First-principles data

| formula | symmetry | theory | abs. cross section per particle volume (small sphere in water, 400–700 nm) [μm²/μm³] | abs. cross section per particle volume (small sphere in water, 700–1350 nm) [μm²/μm³] |
|---|---|---|---|---|
| MoGaAl4 | P6322 | DFT (r2SCAN) | 6.4 | 2.9 |
| Ta4C2SbAs | #187 | DFT (r2SCAN) | 14 | 4.4 |
| BaCaPd2P2 | #164 | DFT (r2SCAN) | 31 | 5.5 |
| MgCu8 | #139 | DFT (r2SCAN) | 31 | 0.83 |
| Mo12PtSi3 | #47 | DFT (r2SCAN) | 8.8 | 3.1 |
| PdAuGa2 | #11 | DFT (r2SCAN) | 15 | 4.4 |
| Ni4Rh4Pt | I4/mmm | DFT (r2SCAN) | 9.8 | 2.6 |
| MgAg8 | #139 | DFT (r2SCAN) | 49 | 0.51 |